{"formula": "chlorine incorporated in place of oxygen in an amorphous In-Zn-O network (In-to-Zn ratio of 2 to 1)", "case": "at an O site originally bonded to Zn at 1.87 Å, In at 2.04 Å, Zn at 2.05 Å", "xc": "DFT-HSE06", "remark": "a learned potential made the glass; not checked against measurements; one site in one model; includes a lasting rearrangement of the glass", "Fermi level, counted upwards from the conduction band minimum, at which the ion takes two electrons and parts into a neutral O vacancy and a distant ion (charge +1) [eV]": 1.10}
{"formula": "W diffusion along the coincidence interface of Ru(0001) with Ti(0001)", "case": "matched at 16:13 surface cells, rotated by 13.9°, Ti strained by 2.2% and 2.2%", "xc": "DFT-r2SCAN", "remark": "this method missed its lab check; an idealized interface; metastable, as the host can rebuild around the defect", "relative energy of the substitutional W–vacancy pair on Ru sites, referenced to the most stable W state there [eV]": 1.96, "energy of the W interstitial/interstitialcy relative to the lowest-energy W configuration there [eV]": 0.30}
{"formula": "non-crystalline In–Ga–Zn oxide with [In]:[Ga]:[Zn] = 1:1:4", "case": "O atom (bonded to 4 Zn; 3.97 Å from the defect) at an O vacancy with one H 3.6 Å away (charge -1; as H on metal; the missing O was bonded to 2 In and 2 Zn; the metals nearest to the vacant site are In at 1.8 Å, In at 2.1 Å, Zn at 2.3 Å, Zn at 2.4 Å and In at 3.5 Å)", "xc": "DFT-r2SCAN", "remark": "such values missed their lab check; a learned potential made the glass; it may ionize in a larger cell; metals trap two of the electrons, and in HSE06 such forms are almost never as stable as charge +1", "¹⁷O C_Q [MHz]": 2.09, "asymmetry parameter of the nuclear quadrupole interaction": 0.50}
{"formula": "alpha-quartz SiO2", "sg": "P3221", "case": "Ge on Si's site next to Zr on Si's site, charge -1, spin 1/2, about C1 symmetry, nucleus: O with 1 Ge at 1.80 Å and 1 Zr at 1.92 Å, 1.8 Å from the atom with the most spin", "xc": "r²SCAN on HSE06 geometries", "remark": "a lower, rearranged state exists", "¹⁷O quadrupole coupling constant [MHz]": -3.45, "Voronoi spin population of the atom [electrons]": 0.024}
{"formula": "gas-phase dissociation GeH3(OSiMe3) → GeH3 + OSiMe3", "xc": "CCSD(T)//ωB97X-D3(BJ)", "remark": "not checked against measurements", "bond cleavage energy at 0 K [eV]": 4.54}
{"formula": "gaseous TaCl2Br3", "case": "name: tribromodichlorotantalum", "xc": "binary-encounter-Bethe (BEB) theory on G0W0 levels//ωB97X-D3(BJ)", "remark": "not checked against measurements", "electron-impact total ionization cross section (TICS) at 12 eV [Å²]": 0.822, "electron-impact total ionization cross section (TICS) at 15 eV [Å²]": 4.44, "electron-impact total ionization cross section (TICS) at 20 eV [Å²]": 10.7, "electron-impact total ionization cross section (TICS) at 30 eV [Å²]": 18.2, "electron-impact total ionization cross section (TICS) at 50 eV [Å²]": 23.3, "electron-impact total ionization cross section (TICS) at 70 eV [Å²]": 23.8}
{"formula": "wet-etch step in which aqueous OH⁻ breaks the Si-Ge bond of the SiGe cluster model Si(GeH3)(OH)2-GeH3", "case": "4 further explicit waters, etchant at 1 mol/L, associative path", "xc": "PBE0-D3(BJ)/SMD//B3LYP-D4", "remark": "this method missed its lab check; the change with temperature is unreliable; ωB97M-V's barriers for Ge and SiGe are far above those from measured etch rates", "base-10 logarithm of the per-bond Eyring rate in s⁻¹ at 80 °C and an etchant concentration of 1 mol L⁻¹": 3.5}
{"formula": "amorphous In-Ga mixed oxide with a molar In-to-Ga ratio of 1:1", "case": "O atom (neighbours Ga at 1.93 Å (which has 5 O), In at 2.05 Å (5 O), In at 2.17 Å (6 O)), defect-free, quenched sample 7, 1 eV broadening, energy scale calibrated to ZnO's measured peak", "xc": "r²SCAN with a full core hole", "remark": "not checked against measurements; a learned potential made the glass", "O K-edge XANES peak height (absolute cross section, peak 1 of 3) [Mb]": 0.84, "O K-edge absorption cross section at the 2nd of 3 peaks [Mb]": 0.88, "oxygen K-edge X-ray absorption cross section at peak 3 of 3 [Mb]": 0.32}
{"formula": "acac* + CH3CH2OH* → Hacac* + CH3CH2O* on Pt(111)", "case": "Hacac: acetylacetone (enol), acac: acetylacetonate", "xc": "rev-vdW-DF2", "O-H bond length in the transition state (breaking bond) [Å]": 1.22, "O···H distance in the TS geometry (bond making) [Å]": 1.21, "modulus of the imaginary harmonic frequency of the transition structure on a rigid slab [cm-1]": 797, "total net Bader charge of the adsorbed species in the TS geometry [e]": -0.24, "ZPVE correction to the forward barrier height [eV]": -0.12}
{"formula": "otherwise H-saturated 2×1 Si0.75Ge0.25(001) surface", "case": "band of the antisymmetric deformation of SiH3 bonded to Si (4 modes per cell) at the reacting site after the step Si2H6(g) → SiH3* + SiH3* (at the two atoms of one dimer (bare Si and bare Si)), 2.4 nm² cell", "xc": "DFT-PBEsol", "remark": "not checked against measurements; the product may have lower forms; rough, from few k-points", "IR intensity per cell summed over both in-plane directions [km/mol]": 250}
{"formula": "Hacac* → acac* + H* on the Al/Ru-terminated RuAl(110) surface", "case": "Hacac: acetylacetone (enol), acac: acetylacetonate", "xc": "harmonic transition-state theory on rev-vdW-DF2", "remark": "this method missed its lab check on barriers", "decadic logarithm of the forward rate coefficient in s⁻¹ at 200 °C": 10.8, "decadic logarithm of the forward rate coefficient in s⁻¹ at 300 °C": 11.2, "decadic logarithm of the forward rate coefficient in s⁻¹ at 400 °C": 11.5, "lg(k_rev/s⁻¹) at 300 °C, site-normalised, unit coverages": 3.2, "log₁₀ of the surface reaction probability per collision from the gas phase at 300 °C": 0.0}
{"formula": "tetragonal TiTaN2", "sg": "I41/amd", "case": "Au dopant on a N site, ordered phase of the alloy", "xc": "DFT-r2SCAN", "remark": "not checked against measurements", "solution energy of Au relative to bulk Au and N2 [eV]": 7.52}
{"formula": "α-Al2O3", "case": "substitutional La impurity at the Al site paired with a substitutional Ca impurity at the Al site (La_Al–Ca_Al), charge 0, spin 1/2, about C1 symmetry, nucleus: O with 4 Al at 1.84 to 1.98 Å, 2.74 Å from the atom with the most spin", "xc": "r²SCAN on HSE06 geometries", "¹⁷O quadrupole coupling constant [MHz]": 2.13, "Voronoi spin population of the atom [electrons]": 0.023}
{"formula": "tetragonal SrTiO3", "case": "substitutional Mn impurity at the Ti site (Mn_Ti), charge 0, spin 3/2, about C1 symmetry, nucleus: Mn with 6 O at 1.86 to 1.96 Å, part of the defect and with the most spin", "xc": "DD-PBE0 on HSE06 geometries", "remark": "some of the distortion may be the host's own; its structure isn't quite that of the measured centre", "Voronoi spin population of the atom [electrons]": 2.810}
{"formula": "Mn_4 on single-layer MoTe2", "case": "lowest form found, unreacted with the surface", "xc": "HSE06+D3(BJ)//r²SCAN+rVV10", "remark": "the same calculation in r2SCAN+rVV10 missed its lab check; rests on an intact structure that is metastable against reacting with the surface", "Eb = (E_slab + n E_atom − E_cluster/slab)/n [eV]": 1.47, "E_frag (2 + 2 atoms, fragments adsorbed) [eV]": 0.73}
{"formula": "wurtzite AlN", "sg": "P63mc", "case": "Pt on Al's site, charge -2, spin 1/2, about C1 symmetry, nucleus: Pt with 3 N at 2.06 to 2.18 Å, part of the defect and with the most spin", "xc": "DFT-HSE06", "Voronoi spin population of the atom [electrons]": 0.627, "spin-up minus spin-down s occupation in the atom's PAW sphere [electrons]": 0.002, "net p-electron spin within the atom's projector augmented-wave sphere [electrons]": 0.013, "d-projected spin magnetization within the atom's PAW sphere [electrons]": 0.543}